At the evGW@r2SCAN level, AsGa₆P₄Sb [C222] shows a computed smallest direct gap of 1.696 eV.
At the HSE06+D3 level, C7H5FO2 [P21] shows a computed smallest direct gap of 3.329 eV.
According to PBEsol+D3(BJ), lithium metaarsenite [P2₁/m] (remark: doubtful: it relaxed to a cell whose proportions differ from the given one's by over 8%) has a computed smallest direct gap of 2.588 eV.
At the HSE03 level, Na4Li4HfTiO8 [P-1] shows a computed smallest direct gap of 4.229 eV.
According to LC-ωPBE, CsGeO6I [P312] has a computed smallest direct gap of 10.30 eV.
At the HSE06 level, ordered Mg₀.₂₅Cd₀.₅Hg₀.₂₅S₀.₂₅Te₀.₇₅ [Pm] shows a computed smallest direct gap of 0.787 eV.
At the r2SCAN+rVV10 level, Mo₃S₄Se₂ [Cm] (under 6 GPa) shows a computed smallest direct gap of 1.088 eV.
According to HSE06, BeCdSnPbP4 [I-4] has a computed smallest direct gap of 0.852 eV.
At the r2SCAN level, Al₄AsB₃N₈ [P3m1] shows a computed smallest direct gap of 1.076 eV.
According to LAK, W3S4Se2 [P3m1] has a computed smallest direct gap of 1.052 eV.
At the HSE06 level, PdSSn [Pca2₁] shows a computed smallest direct gap of 0.631 eV.
At the HSE06 level, Br₃PbTl [Pnma] shows a computed smallest direct gap of 3.698 eV.
According to rev-vdW-DF2, Al₂As₂GaP [Imm2] (+4.5% [100]/[001] shear strain) has a computed smallest direct gap of 1.283 eV.
According to rVV10, C₆H₄ClNO₂ [P1] (under 6 GPa) has a computed smallest direct gap of 2.629 eV.
In experiments on unstrained SiC (3C, F-43m), the smallest direct gap is 5.8 eV (X5v-X1c critical point transition, assigned with band calculation, reflectivity). At the GW (G₀W₀@HSE06) level, 8H-SiC [P63mc] (+5.4% shear strain between [11-20] and [1-100]) shows a computed smallest direct gap of 3.819 eV and a median energy of optical transitions of 8.759 eV.
According to HSE06, ordered MgS₀.₂₅Se₀.₅Te₀.₂₅ [I-42m] has a computed smallest direct gap of 3.381 eV.
According to HSE06+D3(BJ), C2N4O4S3 [C2/c] (at 4.5 GPa) has a computed smallest direct gap of 2.417 eV and a hole eff. mass (directional harmonic avg.) of 1.747 m_0.
At the LDA level, La2LuAlO6 [I4/m] shows a computed smallest direct gap of 3.162 eV.
At the r2SCANh level, α-tetrathiafulvalene (C₆H₄S₄) [P2₁/c] (biaxially strained by +1.5% in the (001) plane) shows a computed smallest direct gap of 2.169 eV.
At the LDA level, C4F6 [R-3m] (at 4.5 GPa) shows a computed smallest direct gap of 5.870 eV.
According to rSCAN, HfPt₂Se₈Sn [P2/m] has a computed smallest direct gap of 0.988 eV.
According to M11, ordered BaGeAs₀.₅P₁.₅ [C2] (-0.8% strain applied along the [001] axis) has a computed smallest direct gap of 5.210 eV.
According to DSH, AsCdOY [P4/nmm] (in the unit cell of YZnAsO) has a computed smallest direct gap of 2.079 eV.
At the rev-vdW-DF2 level, C₂HgN₂Se₂ [C2/m] (under 2 GPa) shows a computed smallest direct gap of 1.781 eV.